Task: estimate the r2SCAN+rVV10 result for NiGa<sub>3</sub>(NO<sub>2</sub>)<sub>4</sub>(NO<sub>3</sub>)<sub>16</sub>(0 1 0) surface [P1] (remark: perhaps lowered by a distortion).
Answer: surface energy σ 0.24 J m⁻²

Task: estimate the r2SCAN+rVV10 result for Ga<sub>2</sub>GeTe [P-4m2].
Answer: volumetric mass density 5.40 g/cc and atomization energy per atom 3.36 eV/atom